DFT results

a-InGaZnO (In:Ga:Zn = 3:2:1), O atom (bonded to 2 In and 1 Ga; 2.74 Å from the defect) at an O vacancy holding one H (charge -1; as H on metal; the missing O was bonded to 2 In and 2 Ga; nearest metals Ga at 1.7 Å, Ga at 1.9 Å, In at 2.9 Å, In at 3.4 Å and In at 3.4 Å) by r2SCAN meta-GGA (remark: not checked against measurements; a learned potential made the glass; it may ionize in a larger cell; metals trap two of the electrons, and in HSE06 such forms are almost never as stable as charge +1; includes a lasting rearrangement of the glass; without the cell's charged background, about 0.2 eV higher per unit of positive charge; with the core hole its sign may differ) → initial-state ΔBE(O 1s) vs. the O mean in the defect-free film 0.32 eV, initial-state O 1s core-level binding energy shift relative to the same atom in the defect-free structure 0.28 eV
GeSe (amorphous), reaction Ge-Se + NH3 → Ge-NH2 + H-Se of one molecule with one Ge-Se bond, representative scissile bond of 2.4 Å, attacked Ge center 4-fold coordinated by Se, departing Se 2-fold by Ge with a bond angle of 98° by PBE0-D3(BJ) on r2SCAN+rVV10 geometries (remark: not checked against measurements; a learned potential made the glass; other bonds change too) → energy of the molecular precursor state relative to the gas-phase molecule plus the empty glass 0.15 eV
interstitial Zn in amorphous GeO₂, charge q = +2, average of all cells by r2SCAN+rVV10 on r2SCAN geometries (remark: not checked against measurements; a learned potential made the glass) → migration energy barrier to a distance of 10 Å, referenced to the lowest site 1.38 eV
aqueous [Co(C₂H₂N₃)(C₂H₃N₃)(H₂O)₄]⁺ ion, octahedral, quartet, ligand bound by 2 ring N, protonated at ring N; ligand, in any protonation state: 1,2,4-triazole by ωB97M-V/SMD//B3LYP-D4 with no outer waters → HOMO level -9.393 eV, energy of the lowest unoccupied molecular orbital (which may be diffuse) 0.579 eV, Gibbs energy of solvation in a continuum solvent -330.9 kJ/mol, dipole moment μ about the centre of mass 10.99 D